Relaxed structures from a DFT study of Ta on Si's site at the Si core of the basal 30° Shockley partial in SiC (P63mc)

They can include metastable forms and reference structures, such as a clean host or a free molecule. Learned potentials proposed many of the starting structures, and made any amorphous part.

The defect in the dipole's cell (C448Si447Ta, charge -1), relaxed in r2SCAN:
896
Lattice="19.1785 -20.1684 -0.681 18.2296 20.1684 0.7312 0 0 12.3107" pbc="T T T"
Si 11.868 0.266 0.045
Si 20.809 -2.199 0.125
C 15.392 -0.329 0.084
C 17.273 -17.956 0.199
Si 20.836 -17.332 0.199
C 20.89 -5.352 0.234
Si 19.101 -4.728 0.223
C 19.043 -2.833 0.153
C 24.392 -2.797 0.181
Si 15.488 -2.218 0.19
Si 26.164 -2.123 0.156
C 15.554 -15.434 0.291
C 20.888 -15.442 0.251
Si 19.113 -14.809 0.263
C 19.141 -12.913 0.292
C 24.502 -12.925 0.312
Si 15.584 -12.289 0.327
Si 20.925 -12.289 0.291
C 15.592 -10.404 0.325
C 20.931 -10.398 0.299
Si 17.368 -9.772 0.3
Si 22.713 -9.761 0.318
C 17.36 -7.879 0.28
C 22.702 -7.86 0.309
Si 15.581 -7.261 0.296
Si 20.916 -7.243 0.277
C 15.559 -5.376 0.268
C 26.264 -5.306 0.35
Si 13.78 -4.756 0.31
Si 24.462 -4.694 0.267
C 13.739 -2.863 0.274
Si 10.25 -2.318 0.337
C 13.806 -12.903 0.367
C 10.257 -10.391 0.428
C 26.288 -10.4 0.379
Si 12.037 -9.776 0.376
Si 28.071 -9.758 0.445
C 12.033 -7.893 0.356
Si 10.254 -7.287 0.417
Si 26.277 -7.207 0.384
C 10.25 -5.414 0.421
C 28.066 -7.843 0.469
Si 8.48 -4.785 0.496
C 8.488 -2.906 0.536
C 31.692 -5.36 0.607
Si 29.912 -4.689 0.573
Si 8.668 0.249 0.592
C 3.225 -2.845 0.669
Si 5.001 -2.221 0.652
Si 31.829 -2.178 0.738
C 30.108 -2.848 0.794
C 5.076 -0.327 0.75
Si 3.328 0.313 0.78
Si 35.426 0.321 0.847
C 31.9 -0.283 0.865
Si 30.145 0.363 0.939
C 3.427 2.203 0.876
Si 7.051 2.789 0.938
C 8.848 2.116 0.989
C 30.214 2.26 1.047
Si 33.74 2.844 0.97
C 7.09 4.686 0.995
Si 5.303 5.34 0.964
Si 7.112 7.865 1.038
Si 28.483 2.968 1.15
Si 10.698 5.3 1.121
Si 32.017 5.373 1.075
C 10.69 7.214 1.122
C 28.49 4.828 1.168
Si 26.71 5.419 1.241
C 26.708 7.298 1.233
Si 12.473 7.856 1.205
Si 28.488 7.902 1.174
C 12.466 9.755 1.215
Si 24.928 10.398 1.228
C 24.931 12.28 1.224
C 24.994 2.257 1.316
C 12.497 4.685 1.258
C 23.18 4.754 1.321
Si 16.077 5.35 1.327
Si 21.404 5.372 1.341
C 16.053 7.246 1.283
C 21.384 7.265 1.309
Si 17.829 7.876 1.304
Si 23.154 7.896 1.284
C 17.82 9.764 1.293
C 23.151 9.776 1.266
Si 14.251 10.39 1.262
Si 19.599 10.399 1.293
C 14.26 12.287 1.285
C 19.608 12.292 1.302
Si 12.48 12.925 1.252
Si 17.832 12.915 1.311
Si 23.161 12.908 1.271
C 17.862 14.804 1.344
C 23.178 14.791 1.302
Si 16.089 15.438 1.346
Si 21.414 15.431 1.34
Si 25.069 0.356 1.43
C 14.339 2.19 1.42
C 19.703 2.217 1.424
Si 12.523 2.788 1.352
Si 17.916 2.837 1.424
Si 23.222 2.865 1.369
C 17.864 4.726 1.357
C 16.146 17.334 1.41
Si 17.931 17.963 1.423
C 23.334 -0.293 1.52
Si 19.803 0.321 1.529
C 18.01 19.86 1.502
C 18.054 -0.321 1.57
Si 14.45 0.299 1.597
C 19.934 -17.958 1.725
Si 18.168 -17.329 1.746
C 16.388 -2.846 1.728
C 21.714 -2.821 1.689
Si 18.145 -2.21 1.681
Si 23.484 -2.178 1.682
C 12.661 -0.351 1.692
C 18.217 -15.439 1.798
Si 16.446 -14.806 1.829
Si 21.793 -14.814 1.799
C 21.819 -12.916 1.828
Si 18.251 -12.29 1.835
Si 23.606 -12.292 1.848
C 18.259 -10.402 1.838
Si 20.038 -9.767 1.835
C 14.693 -7.881 1.845
C 20.027 -7.872 1.818
Si 18.246 -7.253 1.812
C 18.22 -5.365 1.774
C 23.572 -5.334 1.809
Si 16.438 -4.739 1.789
Si 21.776 -4.717 1.767
C 27.233 -2.714 1.775
Si 12.826 -2.234 1.806
C 16.471 -12.912 1.857
Si 12.924 -12.276 1.917
C 12.927 -10.398 1.907
C 23.608 -10.396 1.864
Si 14.702 -9.772 1.867
Si 25.393 -9.757 1.909
C 25.384 -7.85 1.913
Si 12.913 -7.267 1.882
Si 23.595 -7.228 1.852
C 12.893 -5.38 1.865
Si 11.113 -4.759 1.943
Si 27.207 -4.639 1.866
Si 9.365 -9.776 1.976
C 9.363 -7.899 1.962
Si 7.591 -7.277 2.023
Si 28.966 -7.219 2.033
C 7.6 -5.401 2.046
C 11.066 -2.832 1.95
C 28.979 -5.324 2.055
Si 5.841 -4.75 2.107
Si 7.667 -2.259 2.118
Si 32.597 -4.718 2.169
C 5.879 -2.856 2.165
Si 2.354 -2.208 2.22
Si 29.092 -2.143 2.187
C 7.828 -0.367 2.196
C 32.692 -2.822 2.268
Si 34.463 -2.2 2.291
C 2.425 -0.313 2.297
Si 0.671 0.319 2.322
Si 6.027 0.288 2.279
C 34.536 -0.303 2.381
Si 32.774 0.335 2.42
Si 27.634 0.544 2.364
C 6.127 2.176 2.445
Si 4.345 2.821 2.431
C 29.283 -0.28 2.49
C 32.853 2.225 2.511
C 4.395 4.714 2.488
Si 9.781 2.729 2.619
Si 31.098 2.868 2.581
C 9.791 4.647 2.624
C 31.129 4.757 2.624
Si 8.001 5.312 2.558
C 8.008 7.223 2.582
Si 9.792 7.854 2.65
C 27.62 2.369 2.714
Si 29.371 5.417 2.699
C 29.377 7.296 2.706
C 9.787 9.759 2.675
Si 11.57 10.397 2.745
Si 25.852 2.916 2.826
C 25.827 4.792 2.799
Si 13.395 5.331 2.798
Si 24.055 5.396 2.844
C 13.376 7.232 2.759
C 18.721 7.255 2.85
C 24.043 7.282 2.821
Si 15.155 7.867 2.81
Si 20.494 7.884 2.846
Si 25.818 7.902 2.778
C 15.146 9.758 2.808
C 20.488 9.77 2.83
C 25.816 9.777 2.759
Si 16.928 10.395 2.83
Si 22.264 10.402 2.81
C 11.572 12.301 2.773
C 16.938 12.29 2.845
C 22.271 12.29 2.812
Si 15.158 12.916 2.834
Si 20.499 12.915 2.841
C 11.606 2.136 2.895
C 22.352 2.232 2.927
Si 15.238 2.825 2.948
Si 20.575 2.848 2.949
C 15.19 4.714 2.866
C 20.525 4.737 2.892
Si 18.745 5.361 2.889
C 15.192 14.806 2.871
C 20.523 14.801 2.873
Si 18.756 15.436 2.893
C 26.043 -0.245 2.986
Si 22.441 0.336 3.04
C 17.035 2.207 2.972
C 18.805 17.33 2.953
C 15.4 -0.334 3.128
C 20.692 -0.309 3.087
Si 17.146 0.311 3.084
C 19.041 -2.833 3.234
C 24.45 -2.786 3.241
Si 20.806 -2.198 3.206
C 17.275 -17.955 3.279
Si 20.838 -17.333 3.275
C 20.889 -15.442 3.329
Si 19.114 -14.809 3.341
C 15.559 -5.376 3.342
C 20.888 -5.354 3.312
Si 19.099 -4.729 3.302
Si 24.482 -4.689 3.338
C 13.739 -2.867 3.33
Si 15.487 -2.222 3.254
Si 26.245 -2.112 3.252
Si 11.791 0.256 3.293
C 15.555 -15.432 3.37
C 13.807 -12.902 3.446
C 19.141 -12.914 3.369
C 24.499 -12.924 3.389
Si 15.585 -12.288 3.404
Si 20.925 -12.289 3.368
C 15.592 -10.403 3.4
C 20.93 -10.399 3.376
Si 17.368 -9.772 3.377
Si 22.713 -9.762 3.396
C 12.033 -7.893 3.433
C 17.359 -7.88 3.356
C 22.701 -7.863 3.386
Si 15.581 -7.262 3.373
Si 20.915 -7.244 3.355
C 26.286 -5.296 3.412
Si 13.781 -4.758 3.382
C 10.257 -10.39 3.507
C 26.287 -10.405 3.457
Si 12.037 -9.775 3.453
Si 28.07 -9.765 3.524
C 28.065 -7.857 3.549
Si 10.253 -7.288 3.486
Si 26.284 -7.205 3.458
C 10.248 -5.417 3.491
Si 8.477 -4.791 3.585
Si 29.897 -4.695 3.628
C 8.475 -2.917 3.647
Si 10.229 -2.316 3.597
C 31.68 -5.346 3.68
C 3.227 -2.844 3.741
C 29.951 -2.8 3.732
Si 5.003 -2.221 3.722
Si 31.766 -2.186 3.794
C 5.086 -0.326 3.794
Si 3.332 0.313 3.838
Si 8.594 0.264 3.841
Si 35.43 0.323 3.928
C 31.87 -0.289 3.951
Si 30.11 0.358 4.029
C 3.43 2.203 3.95
Si 7.037 2.804 4.023
Si 5.3 5.344 4.043
C 8.813 2.14 4.085
C 30.209 2.247 4.125
Si 33.743 2.847 4.051
C 7.082 4.696 4.075
Si 7.111 7.862 4.115
C 10.218 -0.506 4.159
Si 28.475 2.926 4.237
C 28.487 4.804 4.25
Si 10.699 5.3 4.195
Si 32.02 5.376 4.155
C 10.691 7.213 4.197
C 12.502 4.689 4.329
Si 26.713 5.414 4.32
C 26.71 7.295 4.31
Si 12.473 7.855 4.282
Si 28.488 7.905 4.253
C 12.466 9.754 4.293
C 23.151 9.776 4.344
Si 14.25 10.392 4.34
Si 24.928 10.399 4.305
C 24.932 12.281 4.3
Si 12.473 12.929 4.327
Si 23.162 12.908 4.346
C 24.995 2.262 4.389
Si 12.536 2.798 4.424
Si 23.222 2.866 4.444
C 17.862 4.725 4.435
C 23.181 4.755 4.398
Si 16.075 5.349 4.405
Si 21.404 5.373 4.418
C 16.052 7.245 4.361
C 21.384 7.265 4.386
Si 17.828 7.876 4.382
Si 23.155 7.896 4.361
C 17.82 9.765 4.371
Si 19.599 10.399 4.371
C 14.256 12.292 4.362
C 19.608 12.291 4.38
Si 17.832 12.915 4.389
C 17.863 14.803 4.423
C 23.179 14.792 4.375
Si 16.092 15.438 4.425
Si 21.415 15.431 4.415
Si 25.109 0.367 4.493
C 14.355 2.192 4.492
C 19.699 2.217 4.503
Si 17.913 2.836 4.502
C 16.159 17.333 4.497
Si 17.938 17.964 4.507
C 18.034 -0.319 4.65
C 23.356 -0.288 4.578
Si 19.791 0.321 4.607
C 18.012 19.86 4.584
Si 23.505 -2.175 4.744
C 12.846 -0.366 4.749
Si 14.535 0.298 4.66
C 19.938 -17.959 4.803
Si 18.17 -17.33 4.825
Si 21.781 -4.716 4.84
C 16.375 -2.842 4.806
C 21.728 -2.819 4.757
Si 18.135 -2.209 4.757
C 18.218 -15.439 4.876
Si 16.447 -14.806 4.908
Si 21.79 -14.811 4.877
C 16.471 -12.912 4.935
C 21.817 -12.914 4.906
Si 18.251 -12.29 4.913
Si 23.606 -12.293 4.927
C 18.258 -10.402 4.916
C 23.608 -10.397 4.942
Si 14.707 -9.778 4.944
Si 20.037 -9.768 4.912
C 14.704 -7.894 4.922
C 20.025 -7.873 4.895
Si 18.243 -7.253 4.889
Si 23.596 -7.229 4.926
C 12.926 -5.419 4.943
C 18.215 -5.365 4.851
C 23.578 -5.335 4.877
Si 16.432 -4.738 4.867
C 27.198 -2.729 4.875
Si 12.872 -2.261 4.879
Si 12.925 -12.275 4.994
C 12.928 -10.396 4.985
Si 25.393 -9.758 4.985
C 9.366 -7.891 5.041
C 25.385 -7.849 4.986
Si 12.93 -7.287 4.96
Si 11.154 -4.838 5.017
Si 27.186 -4.658 4.965
C 11.166 -3.008 5.019
Si 9.367 -9.772 5.054
Si 7.59 -7.279 5.102
Si 28.962 -7.223 5.106
C 7.592 -5.406 5.126
C 28.972 -5.324 5.123
Si 5.832 -4.756 5.185
Si 32.589 -4.721 5.244
C 5.847 -2.869 5.245
Si 7.604 -2.251 5.2
Si 29.027 -2.146 5.234
C 32.651 -2.827 5.321
Si 2.363 -2.208 5.299
C 7.616 -0.357 5.296
Si 34.445 -2.202 5.356
C 2.445 -0.312 5.375
Si 0.68 0.318 5.401
Si 5.931 0.304 5.37
C 29.166 -0.26 5.536
C 34.534 -0.305 5.453
Si 32.777 0.329 5.489
C 6.103 2.189 5.526
Si 4.335 2.833 5.512
C 32.852 2.221 5.586
C 4.389 4.721 5.566
Si 8.003 5.312 5.635
Si 9.8 2.742 5.686
Si 31.097 2.862 5.655
C 9.797 4.654 5.701
C 31.129 4.753 5.7
C 8.008 7.222 5.66
Si 9.793 7.851 5.728
C 27.589 2.372 5.785
Si 29.372 5.418 5.769
C 13.374 7.23 5.838
C 29.378 7.296 5.781
C 9.788 9.754 5.753
C 25.817 9.779 5.837
Si 11.569 10.396 5.822
C 11.57 12.301 5.85
C 10.245 -0.515 5.899
Si 25.835 2.928 5.899
C 15.188 4.713 5.947
C 25.822 4.799 5.877
Si 13.392 5.328 5.879
Si 24.051 5.4 5.922
C 18.722 7.255 5.927
C 24.042 7.285 5.898
Si 15.154 7.867 5.888
Si 20.494 7.884 5.923
Si 25.819 7.903 5.855
C 15.145 9.759 5.885
C 20.488 9.77 5.908
Si 16.927 10.395 5.907
Si 22.264 10.402 5.888
C 16.936 12.29 5.922
C 22.273 12.291 5.89
Si 15.156 12.917 5.911
Si 20.5 12.915 5.919
C 15.187 14.807 5.946
C 25.942 -0.282 6.04
C 11.637 2.155 5.954
C 22.354 2.231 6.002
Si 15.234 2.824 6.028
Si 20.576 2.847 6.025
C 20.526 4.737 5.969
Si 18.745 5.361 5.965
C 20.526 14.802 5.951
Si 18.759 15.436 5.971
C 18.814 17.331 6.032
Si 22.449 0.335 6.103
Si 27.589 0.551 6.149
C 17.032 2.207 6.054
C 15.391 -0.329 6.239
C 20.697 -0.31 6.156
Si 11.868 0.266 6.2
Si 17.141 0.312 6.182
C 19.04 -2.834 6.303
C 24.421 -2.801 6.321
Si 15.487 -2.219 6.345
Si 20.805 -2.2 6.273
Si 26.204 -2.141 6.332
C 17.273 -17.956 6.355
Si 20.837 -17.332 6.355
C 15.554 -15.435 6.448
C 20.889 -15.442 6.407
Si 19.114 -14.809 6.419
C 19.141 -12.913 6.447
Si 20.925 -12.29 6.446
C 17.359 -7.88 6.436
Si 20.915 -7.244 6.43
C 15.559 -5.376 6.424
C 20.888 -5.355 6.384
Si 19.099 -4.729 6.376
Si 24.467 -4.699 6.417
C 13.738 -2.863 6.429
C 13.806 -12.903 6.523
C 24.501 -12.927 6.467
Si 15.585 -12.289 6.483
C 15.592 -10.404 6.481
C 20.93 -10.399 6.454
C 26.286 -10.407 6.533
Si 12.037 -9.776 6.532
Si 17.368 -9.772 6.456
Si 22.712 -9.762 6.473
C 12.033 -7.893 6.511
C 22.7 -7.863 6.461
Si 15.581 -7.261 6.452
Si 26.279 -7.211 6.536
C 26.272 -5.303 6.496
Si 13.78 -4.756 6.465
Si 10.25 -2.318 6.492
C 10.257 -10.392 6.584
Si 28.069 -9.768 6.601
C 28.062 -7.861 6.624
Si 10.254 -7.286 6.573
C 10.25 -5.414 6.577
Si 8.48 -4.785 6.652
Si 29.891 -4.699 6.69
C 8.488 -2.906 6.692
Si 8.668 0.249 6.747
C 31.676 -5.35 6.756
C 3.228 -2.845 6.826
C 29.938 -2.805 6.75
Si 5.003 -2.221 6.809
Si 31.756 -2.197 6.861
C 5.077 -0.327 6.906
Si 3.329 0.313 6.936
C 31.88 -0.3 7.01
Si 35.424 0.32 7.004
C 3.428 2.203 7.032
Si 30.139 0.339 7.093
C 8.848 2.116 7.144
Si 7.051 2.789 7.094
Si 33.74 2.843 7.128
Si 5.303 5.339 7.12
C 30.202 2.24 7.194
C 7.09 4.686 7.151
Si 32.017 5.373 7.233
Si 7.111 7.861 7.192
Si 28.478 2.965 7.307
C 28.49 4.825 7.324
Si 10.697 5.299 7.277
C 10.69 7.213 7.278
Si 28.488 7.902 7.33
C 12.497 4.685 7.413
Si 26.71 5.418 7.397
C 16.053 7.246 7.438
C 26.709 7.297 7.388
Si 12.472 7.855 7.36
Si 23.154 7.896 7.44
C 12.465 9.754 7.37
C 17.82 9.765 7.448
C 23.151 9.776 7.422
Si 14.249 10.391 7.418
Si 19.599 10.399 7.448
Si 24.928 10.398 7.384
C 14.256 12.291 7.44
C 24.931 12.28 7.379
Si 12.472 12.926 7.405
Si 23.161 12.908 7.426
C 24.991 2.257 7.465
Si 12.523 2.788 7.508
Si 23.22 2.866 7.522
C 17.864 4.726 7.512
C 23.18 4.755 7.476
Si 16.077 5.35 7.482
Si 21.403 5.373 7.496
C 21.384 7.265 7.464
Si 17.828 7.876 7.459
C 19.608 12.292 7.456
Si 17.832 12.915 7.466
C 17.862 14.804 7.498
C 23.179 14.791 7.458
Si 16.09 15.438 7.5
Si 21.415 15.431 7.496
Si 25.06 0.357 7.58
C 14.339 2.19 7.576
C 19.702 2.217 7.579
Si 17.916 2.837 7.579
C 16.149 17.333 7.564
Si 17.932 17.964 7.579
C 18.053 -0.321 7.724
C 23.327 -0.296 7.666
Si 19.801 0.32 7.683
C 18.009 19.86 7.658
C 21.703 -2.824 7.83
Si 18.144 -2.21 7.834
Si 23.47 -2.184 7.816
C 12.661 -0.351 7.848
Si 14.45 0.299 7.753
C 19.934 -17.959 7.881
Si 18.168 -17.329 7.901
C 18.22 -5.365 7.929
Si 16.438 -4.739 7.944
Si 21.773 -4.719 7.916
C 16.388 -2.846 7.883
C 27.191 -2.726 7.945
C 18.217 -15.439 7.953
Si 16.447 -14.806 7.985
Si 21.793 -14.814 7.954
C 16.471 -12.913 8.013
C 21.818 -12.916 7.983
Si 18.251 -12.29 7.991
Si 23.606 -12.293 8.004
C 18.259 -10.402 7.993
C 23.607 -10.398 8.019
Si 14.702 -9.772 8.022
Si 20.038 -9.768 7.99
C 14.693 -7.881 8
C 20.027 -7.872 7.973
Si 12.913 -7.267 8.038
Si 18.246 -7.253 7.967
Si 23.593 -7.231 8.003
C 12.893 -5.38 8.021
C 23.567 -5.34 7.954
Si 27.182 -4.659 8.046
Si 12.827 -2.234 7.961
Si 12.924 -12.277 8.072
C 12.927 -10.398 8.063
Si 9.365 -9.776 8.131
Si 25.391 -9.761 8.061
C 9.363 -7.899 8.118
C 25.381 -7.856 8.062
Si 11.114 -4.759 8.099
C 11.066 -2.832 8.106
Si 7.591 -7.277 8.178
Si 28.96 -7.227 8.179
C 7.6 -5.401 8.201
C 28.965 -5.335 8.183
Si 5.841 -4.75 8.262
Si 32.594 -4.724 8.32
C 5.88 -2.856 8.321
Si 7.667 -2.259 8.274
Si 29.054 -2.165 8.293
C 32.659 -2.831 8.388
Si 2.354 -2.208 8.376
Si 34.444 -2.204 8.429
C 7.829 -0.367 8.351
Si 6.027 0.288 8.434
C 2.425 -0.313 8.453
C 34.525 -0.306 8.532
Si 0.671 0.319 8.478
Si 27.626 0.539 8.51
C 29.265 -0.302 8.639
Si 32.759 0.324 8.575
C 6.127 2.175 8.601
Si 4.345 2.821 8.587
C 4.395 4.714 8.644
C 32.846 2.217 8.662
Si 31.089 2.854 8.737
Si 8.001 5.312 8.714
C 8.008 7.222 8.738
Si 9.781 2.729 8.774
C 9.791 4.647 8.78
C 31.126 4.749 8.776
Si 9.792 7.853 8.806
C 9.786 9.757 8.833
C 27.614 2.363 8.867
Si 29.37 5.413 8.856
C 13.375 7.232 8.915
C 29.377 7.294 8.861
Si 25.818 7.901 8.933
C 25.816 9.776 8.915
Si 11.569 10.395 8.9
C 11.57 12.299 8.928
Si 25.848 2.916 8.978
C 15.19 4.714 9.021
C 20.525 4.737 9.047
C 25.826 4.791 8.953
Si 13.395 5.331 8.954
Si 18.745 5.361 9.044
Si 24.054 5.396 8.999
C 18.721 7.255 9.005
C 24.043 7.282 8.976
Si 15.155 7.867 8.965
Si 20.494 7.884 9.001
C 15.146 9.758 8.962
C 20.488 9.77 8.985
Si 16.928 10.394 8.985
Si 22.264 10.402 8.965
C 16.938 12.289 8.999
C 22.271 12.29 8.968
Si 15.158 12.914 8.989
Si 20.499 12.914 8.996
C 15.191 14.804 9.022
C 20.523 14.801 9.028
Si 18.755 15.436 9.048
C 26.023 -0.243 9.124
C 11.607 2.136 9.05
C 17.035 2.206 9.128
C 22.352 2.231 9.081
Si 15.238 2.825 9.103
Si 20.575 2.847 9.104
C 18.805 17.329 9.107
C 20.69 -0.31 9.24
Si 17.147 0.311 9.239
Si 22.439 0.334 9.192
C 15.4 -0.334 9.284
C 17.273 -17.956 9.431
Si 20.837 -17.333 9.431
C 19.039 -2.834 9.387
C 24.385 -2.792 9.37
Si 15.489 -2.222 9.41
Si 20.804 -2.199 9.356
Si 26.158 -2.123 9.375
Si 11.791 0.256 9.449
C 15.554 -15.434 9.523
C 20.889 -15.442 9.484
Si 19.114 -14.809 9.496
C 19.141 -12.913 9.525
C 24.5 -12.923 9.545
Si 20.925 -12.289 9.523
C 20.93 -10.398 9.532
Si 17.368 -9.772 9.533
C 17.36 -7.879 9.512
C 22.701 -7.863 9.541
Si 15.582 -7.262 9.529
Si 20.915 -7.244 9.51
C 15.56 -5.376 9.498
C 20.888 -5.354 9.466
Si 13.782 -4.758 9.537
Si 19.099 -4.729 9.456
Si 24.463 -4.692 9.487
C 13.74 -2.867 9.486
C 13.807 -12.904 9.6
Si 15.585 -12.289 9.558
C 15.592 -10.404 9.555
C 26.287 -10.402 9.612
Si 12.037 -9.776 9.608
Si 22.713 -9.762 9.551
C 12.033 -7.893 9.588
Si 10.253 -7.288 9.641
Si 26.274 -7.214 9.609
C 10.248 -5.417 9.647
C 26.26 -5.32 9.564
C 10.257 -10.39 9.662
Si 28.07 -9.76 9.682
C 28.063 -7.848 9.706
Si 8.477 -4.791 9.74
Si 29.922 -4.726 9.732
C 30 -2.877 9.737
C 31.698 -5.37 9.833
C 8.476 -2.917 9.802
Si 10.229 -2.316 9.753
C 3.226 -2.844 9.897
Si 5.003 -2.221 9.877
Si 31.753 -2.192 9.929
C 5.086 -0.326 9.949
Si 3.332 0.313 9.993
Si 8.594 0.264 9.997
C 31.861 -0.302 10.105
Si 35.425 0.32 10.08
C 3.43 2.203 10.106
Si 30.091 0.313 10.212
C 8.813 2.14 10.241
Si 7.037 2.804 10.179
Si 33.739 2.844 10.202
C 7.083 4.696 10.23
Si 5.3 5.345 10.198
C 10.218 -0.506 10.315
C 30.206 2.232 10.274
Si 32.018 5.372 10.307
Si 7.111 7.863 10.271
Si 28.475 2.914 10.395
C 28.485 4.797 10.404
Si 10.699 5.3 10.351
C 10.69 7.214 10.354
Si 12.473 7.856 10.438
Si 28.487 7.904 10.408
C 12.465 9.756 10.45
C 24.993 2.268 10.541
C 12.502 4.689 10.484
Si 26.713 5.411 10.475
C 16.052 7.245 10.516
C 21.383 7.266 10.542
C 26.71 7.293 10.466
Si 17.828 7.876 10.537
Si 23.154 7.896 10.517
C 17.82 9.764 10.526
C 23.151 9.776 10.499
Si 14.252 10.388 10.496
Si 19.598 10.399 10.526
Si 24.928 10.399 10.461
C 14.261 12.284 10.518
C 19.608 12.291 10.534
C 24.931 12.281 10.456
Si 12.481 12.918 10.483
Si 17.832 12.915 10.544
Si 23.161 12.908 10.502
C 23.178 14.792 10.531
Si 25.103 0.376 10.641
C 14.356 2.192 10.648
Si 12.537 2.798 10.579
Si 23.222 2.867 10.598
C 17.863 4.725 10.59
C 23.179 4.756 10.553
Si 16.075 5.349 10.56
Si 21.404 5.373 10.573
C 17.861 14.803 10.577
Si 16.088 15.436 10.578
Si 21.414 15.431 10.57
C 16.147 17.332 10.64
C 23.351 -0.287 10.731
C 19.701 2.216 10.659
Si 17.914 2.835 10.658
Si 17.93 17.963 10.656
C 18.009 19.859 10.736
C 18.036 -0.32 10.806
Si 14.535 0.298 10.815
Si 19.793 0.32 10.763
C 21.716 -2.819 10.914
C 26.95 -2.792 10.948
Si 18.138 -2.209 10.914
Si 23.487 -2.175 10.896
C 12.846 -0.366 10.904
C 19.936 -17.96 10.958
Si 18.169 -17.33 10.978
C 18.217 -15.439 11.031
Si 21.79 -14.81 11.033
Si 18.244 -7.252 11.045
C 18.217 -5.364 11.008
C 23.572 -5.332 11.035
Si 16.433 -4.737 11.022
Si 21.777 -4.715 10.996
C 16.377 -2.842 10.963
Si 12.872 -2.261 11.035
Si 16.446 -14.806 11.062
C 16.471 -12.912 11.09
C 21.817 -12.913 11.061
Si 12.924 -12.276 11.149
Si 18.251 -12.29 11.068
Si 23.606 -12.292 11.082
C 12.928 -10.397 11.14
C 18.258 -10.402 11.071
C 23.608 -10.396 11.098
Si 14.707 -9.778 11.1
Si 20.037 -9.767 11.068
Si 25.392 -9.756 11.141
C 14.704 -7.894 11.078
C 20.026 -7.872 11.051
C 25.383 -7.849 11.144
Si 12.93 -7.287 11.115
Si 23.595 -7.227 11.083
C 12.927 -5.419 11.098
Si 27.14 -4.651 11.126
Si 9.366 -9.772 11.209
C 9.366 -7.891 11.196
Si 11.154 -4.838 11.173
C 11.167 -3.008 11.175
Si 7.59 -7.279 11.257
Si 28.964 -7.195 11.261
C 7.592 -5.406 11.281
C 28.977 -5.267 11.263
Si 5.831 -4.756 11.34
Si 32.588 -4.725 11.4
C 5.847 -2.869 11.4
Si 7.604 -2.251 11.355
C 32.653 -2.829 11.469
Ta 28.926 -2.365 11.49
Si 2.36 -2.209 11.453
Si 34.444 -2.203 11.505
C 7.616 -0.357 11.452
C 2.443 -0.313 11.529
Si 5.931 0.304 11.525
C 34.534 -0.306 11.606
Si 0.678 0.318 11.554
Si 32.775 0.329 11.642
C 6.102 2.189 11.681
C 32.851 2.222 11.737
Si 4.335 2.833 11.667
C 4.389 4.722 11.722
C 29.182 -0.227 11.752
Si 9.8 2.743 11.842
Si 31.095 2.859 11.804
Si 8.003 5.313 11.791
C 8.008 7.224 11.816
C 27.586 2.37 11.946
C 9.797 4.654 11.857
C 31.128 4.752 11.852
Si 29.371 5.416 11.922
C 29.377 7.296 11.935
Si 9.793 7.854 11.884
C 9.787 9.758 11.909
C 25.82 4.799 12.033
Si 13.393 5.328 12.035
C 13.374 7.23 11.994
Si 15.154 7.865 12.044
Si 25.818 7.902 12.01
C 15.146 9.756 12.04
C 25.817 9.779 11.992
Si 11.568 10.4 11.979
Si 22.264 10.402 12.043
C 11.569 12.309 12.008
C 22.272 12.291 12.045
C 10.245 -0.515 12.054
C 11.637 2.155 12.11
Si 25.837 2.927 12.055
C 15.188 4.713 12.102
C 20.527 4.736 12.124
Si 18.746 5.361 12.121
Si 24.051 5.4 12.077
C 18.722 7.255 12.082
C 24.041 7.285 12.054
Si 20.494 7.884 12.079
C 20.488 9.77 12.063
Si 16.927 10.394 12.063
C 16.938 12.289 12.078
Si 15.158 12.915 12.068
Si 20.499 12.915 12.074
C 15.189 14.805 12.103
C 20.524 14.802 12.106
Si 18.756 15.436 12.125
C 25.934 -0.266 12.188
C 17.033 2.207 12.21
C 22.357 2.231 12.159
Si 15.234 2.824 12.184
Si 20.577 2.847 12.182
C 18.807 17.331 12.184
C 20.7 -0.31 12.314
Si 17.143 0.312 12.338
Si 22.453 0.335 12.262
Si 27.596 0.543 12.334
